Calculations on a (001) surface slab of Fe$_{4}$Zn$_{3}$ (about 10 Å thick ({100} on the underlying cubic axes), with Ag for the outermost Zn) with DFT-HSE06 yield a net magnetic moment of 1.66 μB per atom.
Calculations on the (10$\bar{1}$1) facet of Fe$_{2}$O$_{3}$ (space group R$\bar{3}$c, No. 167) (7.8 Å film) with BEEF-vdW yield a net magnetic moment of 0.80 μB per atom.
With DFT-PBEsol, we obtain for Re8CrFeSi6 (space group I-42m) a net magnetic moment of 0.14 μB per atom.
With DFT-PBEsol, we obtain for Co$_{3}$CuAu$_{4}$In$_{4}$ (space group P2/m, No. 10) a net magnetic moment of 0.13 μB per atom.
With DFT-r2SCAN, we obtain for ZnCuAl$_{4}$O$_{8}$ (space group F$\bar{4}$3m, No. 216) a net magnetic moment of 0.07 μB per atom.
With optPBE-vdW, we obtain for a 2D form of VTe$_{3}$ (space group P2$_{1}$/m, No. 11) (1 layer) a net magnetic moment of 0.18 μB per atom.
Calculations on a (10$\bar{1}$0) surface slab of GdPt$_{2}$In (about 8 Å thick, with Y for the outermost Gd) with DFT-r2SCAN yield a net magnetic moment of 0.90 μB per atom.
Calculations on Pd6MnNiS8 (space group P2/m) with DFT-r2SCAN yield a net magnetic moment of 0.25 μB per atom.